Simulation summary

| formula | symmetry | system | method | remark | result |
|---|---|---|---|---|---|
| MgZnGe2O6 | R3 | - | SevenNet-l3i5 (machine-learned potential) | - | elastic stiffness coefficient c44 47.19 GPa; Voigt-Reuss-Hill Poisson ratio ν_VRH 0.309; polycrystalline longitudinal sound velocity 6.887 km/s; vt (polycrystal) 3.623 km/s; θD from the mean sound velocity 555.7 K |
| TiRuO3 | R3c | - | r2SCAN+rVV10 | - | electron effective mass m* 1.42 m0 |
| Cd2Zn4S3Se3 | Cm | - | MACE-MPA-0 (machine-learned potential) | - | mean atomic volume 23.8 A^3/atom |
| SiSn | Imm2 | - | revPBE+D3(BJ) | - | theoretical band-gap energy 0.00 eV |
| ordered Mg0.5Zn0.5O | R-3m | (11-20) surface plane, d_slab = 5.9 Å | DFT (LDA) | - | nearest-neighbor distance averaged over all atoms 1.985 Å; vertical distance between the film's topmost and bottommost nuclei 4.378 Å; minimum interatomic distance 1.971 Å |
| Cu3TaSeS3 | R3m | - | DFT-PBE | - | mean atomic volume 22.0 A^3/atom |
| As4 Mg1 Rh6 | P-6m2 | Fe on the Rh site (4-fold site), substituted fraction x = 1/18 | DFT-r2SCAN | - | ΔE_sub 1.42 eV |
| ordered Hf0.5Ti0.5VO4 | P2 | - | DFT-PBE | - | average nearest-neighbor distance around V (CN = 6) 1.942 Å |
| Ge1 Ni1 Ti1 | Pnma | (001) surface plane, d_slab = 10.5 Å | DFT (LDA) | - | surface energy γ 2.78 J/m² |
| Al1 As2 Ga2 Sb1 | Imm2 | (010) surface plane, d_slab = 8.3 Å | DFT-PBEsol | - | conduction band minimum below the vacuum level 4.10 eV |
| NaSbTe2 | P3m1 | (11-20) surface, 7.8 Å film | HSE06@PBE | doubtful: the cells may differ in a second way, such as a distortion that only some of them made, so their differences needn't come from the stated change | conduction band minimum below the vacuum level 3.93 eV |
| barium calcium tungstate (Ba2CaWO6) | I4/m | neutral vacant O site (6-fold site), 30-atom supercell, referenced to the pure elements | DFT-PBE | doubtful: it includes the strain energy of another functional's geometry | formation energy 6.23 eV |
| S1 Se5 Sn1 Ta1 Zr1 | - | freestanding sheet | DFT (LDA) | - | E_vac − EF 5.57 eV |
| ZrTiV2Co4Si4 | Pm | - | DFT-PBE | - | E_form -0.69 eV per atom |
| Ag1 Co1 | P-6m2 | - | DFT-PBE | - | mean atomic volume 14.6 A^3/atom |
| Mg4ZnO5 | R-3m | - | r2SCAN0 | - | theoretical largest energy gap near the Fermi level 6.525 eV; theoretical HOMO-LUMO gap 6.525 eV |
| ordered Hf0.5Zr0.5O2 | Pc | - | DFT-PBE | - | average nearest-neighbor distance around Hf (CN = 7) 2.164 Å |
| zinc-blende Sn0.5Ge0.5 | - | (110) surface plane, 11.0 Å layer with hydrogen surface passivation | DFT-PBE | - | centre-to-centre vertical distance between the film's highest and lowest atoms other than hydrogen 8.676 Å; minimum interatomic distance excluding H atoms 2.661 Å |
| Mg1 N2 Zr1 | R-3m | - | DFT-HSE06 | - | theoretical band-gap energy 2.06 eV |
| thallium hexachlorostannate (Tl2SnCl6) | I4/mmm | - | DFT-PBEsol | doubtful | mh* (harmonic average over directions) 1.454 m0 |
| Ag1 Cd3 Zn4 | Im-3m | - | PET-OMat-S (machine-learned potential) | - | mean atomic volume 18.2 A^3/atom |
| C1 Si3 Ti5 | P63/mcm | neutral Si-on-C antisite, 36-atom supercell, referenced to the pure elements | PET-MAD-S 1.6 (machine-learned potential) | - | formation energy 1.75 eV |
| α-hafnium nitride chloride | - | freestanding sheet, layer number N = 1 | PBE+D3(BJ) | - | mh* (harmonic average over directions) 0.369 m0 |
| InAl2As3 | Imm2 | - | DFT-PBE | - | E_form -0.40 eV per atom |
| NaTl-type LiCd | Fd-3m | (111) surface plane, d_slab = 15.5 Å | WC | doubtful: it includes the strain energy of another functional's geometry | surface energy γ 0.69 J/m² |
| I1 Te8 | P1 | near pair | PET-OMat-S+D3(BJ) (machine-learned potential) | doubtful: it relaxed to a cell whose proportions differ from the given one's by over 8% | defect pairing energy (negative when pairing is favourable) -0.096 eV |
| VTaO4 | I-4m2 | - | DFT-PBEsol | - | mean atomic volume 12.0 A^3/atom |
| GeTiO4 | P321 | - | DFT-PBEsol | - | cell parameter a 5.301 Å; cell length c 9.566 Å; D_calc 2.632 g/cm³; nearest-neighbor distance averaged over all atoms 1.769 Å; average nearest-neighbor distance around Ge (CN = 4) 1.749 Å |
| Mo1 Nb1 S4 | P-6m2 | neutral interstitial O atom, (0001) biaxial strain ε = +3%, 24-atom cell, relative to the pure elements | rVV10 | - | formation energy -0.43 eV |
| O9 Re1 W2 | P-3m1 | Ta on the W site, doped with 16.7% tantalum | DFT-PBEsol | doubtful | mean density of states in a window of roughly ±0.4 eV centred on EF 0.127 states/eV per atom |
| ordered In0.25Al0.75As0.25P0.25Sb0.5 | Pmm2 | neutral In-on-P antisite, 32-atom supercell, referenced to the pure elements | PET-MAD-S 1.6 (machine-learned potential) | - | formation energy 2.61 eV |
| Ba1 O6 Sb1 Sr1 V1 | F-43m | - | PET-OMat-S (machine-learned potential) | - | mean atomic volume 13.5 A^3/atom |